DFT results

At the r2SCAN level, one extra Al atom in 7% F fluorosilicate glass (SiOF) (+1 charge state, Fermi level at the middle of the gap, averaged over supercells using the most stable site in each) (remark: not checked against measurements; the glass is a bond-switching model) shows an E_sol (ref. bulk Al) of 1.34 eV and an E_sol (ref. free Al atom) of -2.25 eV.
According to rev-vdW-DF2 on r²SCAN+rVV10 geometries, one CO molecule in a-Si:H with 10 at.% H (H12Si108 model) (energetically preferred site in one glass model, centered 2.34 Å from the nearest atom of the unperturbed network, closest approach C–H at 2.35 Å) (remark: not checked against measurements; a learned potential made the glass; for the intact gas, which may also react with the glass) has an incorporation energy E_inc (free-gas reference, negative means bound) of 0.00 eV.